DFT results

Task: estimate the r²SCAN result for an O atom (bonded to 3 In at 2.07 to 2.20 Å) in amorphous In-Ga-Zn oxide (In:Ga:Zn = 2:1:2) (defect-free, quenched sample 1) (remark: such values missed their lab check; a learned potential made the glass).
Answer: quadrupole coupling C_Q of ¹⁷O 4.26 MHz and field-gradient asymmetry η 0.77